Computed values

1. PdBaS$_2$ in Cmcm, (010) facet: r2SCAN+rVV10 surface formation energy 0.59 J/m^2
2. Bi$_7$TaH$_2$ in P$\bar{3}$: r2SCAN, intrinsic part, bands filled at 300 K spin Hall conductivity (r2SCAN) 758 ħ/e S/cm, collinear spin Hall conductivity from r2SCAN with spins parallel to the spin current 201 ħ/e S/cm